[r2SCAN] low-density a-InGaZnO4 model with ρ = 4.75 g·cm⁻³, In atom (bonded to 5 O; 3.66 Å from the defect) at an O vacancy holding one H (charge +1; as H on metal; the missing O was bonded to 2 In and 1 Ga; nearest metals Ga at 1.9 Å, In at 2.1 Å, In at 2.5 Å, Ga at 3.3 Å and In at 3.7 Å) (remark: not checked against measurements; a learned potential made the glass; without the cell's charged background, about 0.2 eV higher per unit of positive charge; with the core hole its sign may differ): initial-state ΔBE(In 1s) vs. the In mean in the defect-free film = -0.05 eV, initial-state In 1s core-level binding energy shift relative to the same atom in the defect-free structure = 0.15 eV